Simulation summary

1. amorphous In-Zn oxide (In:Zn = 1:1), random atom, defect-free: r2SCAN ΔSCF (remark: not checked against measurements; a learned potential made the glass) site-to-site variation (1σ) in the Zn 2p core-level shift across 14 sites 0.23 eV